At the SOGGA level, HfCoC2 [P4/nmm] shows an average DOS within approximately ±0.2 eV of the Fermi level of 0.437 states/eV per atom.